According to HSE, a barium-for-potassium substitution in PdK2Cl4 (space group P4/mmm) (under +0.75% of biaxial strain in the (001) plane, 1 in 8) has a largest local spin magnetic moment μ_spin of 0.184 μB.
At the GGA-PBEsol level, the (110) facet of full-Heusler AlRu2Ti (8.5 Å film) shows an average nearest-neighbor distance of 2.534 Å, a film thickness (nucleus to nucleus) of 6.452 Å and a minimum nearest-neighbour distance of 2.515 Å.
At the HSE06@PBE level, a (010) film of BaSnS2 (about 12 Å thick, with Sr for the outermost Ba) shows a calculated energy gap of 2.4 eV.
When Al (Fm-3m) is measured, the work function is 4.08 eV (approximate, electrode metal). According to GGA-PBEsol, the (11-20) facet of hcp Al (9.9 Å film) has an electron work function of 4.1 eV.
At the GGA-PBE level, a neutral vacant cobalt site in B2 CoBe (32-atom cell, Co-rich) shows a ΔEf of 1.9 eV.
At the GGA-PBEsol level, the (110) facet of ZnAgScPr (space group P4mm) (4.7 Å film) shows a magnetization M of 0.6 μ_B/atom.
According to HSE06@PBE, the (11-20) surface of CuPt-ordered AlGaAs2 (space group R3m) (4.0 Å film) has a calculated lowest direct band-gap energy E_dir of 2.556 eV.
At the GGA-PBEsol level, the (11-20) facet of δ-WN (9.9 Å film) shows an average nearest-neighbor distance of 2.134 Å, a film thickness (nucleus to nucleus) of 8.376 Å and a minimum nearest-neighbour distance of 2.086 Å.
According to GGA-PBE, a neutral vacant vanadium site in VTiC2 (space group R-3m) (28-atom cell, from the pure elements) has a ΔEf of 6.2 eV.
According to GGA-PBEsol, a neutral vacant zinc site (site 5 of 7) in Zn7MgO8 (space group P3m1) (48-atom cell) (remark: doubtful: the moment doesn't fit the electron count, so bands are partly filled on this k-mesh) has a net spin magnetization integrated over the cell of 1.249 μB and a largest local spin magnetic moment μ_spin of 0.243 μB.
According to GGA-PBEsol, the (100) surface of Ni3Sb (space group Pmmn) (6.3 Å film) has an average nearest-neighbor distance of 2.536 Å, a film thickness (nucleus to nucleus) of 4.460 Å and a minimum nearest-neighbour distance of 2.515 Å.
According to WC, the (0001) facet of Ti3N2 (space group R-3c) (4.8 Å film) has an electron work function of 4.4 eV.
As measured, AgMg (Pm-3m) has a bulk modulus of 66 GPa. At the EAM (force field) level, AgMg (space group R-3m) (remark: doubtful: it relaxed to a cell whose proportions differ from the given one's by over 8%) shows a bulk modulus K of 64 GPa.
At the MACE-MPA-0 (machine-learned potential) level, the (11-20) facet of Sn2SSe (space group R-3m) (4.1 Å film) shows a γ_surf of 0.1 J m-2.
At the GGA-PBEsol level, Fe6CoNiB8 (space group Pm) shows an atomic volume of 8 A^3/atom.
According to GGA-PBE, the (100) facet of ferroelectric orthorhombic HfO2 (7.9 Å film) has an IP of 7.1 eV.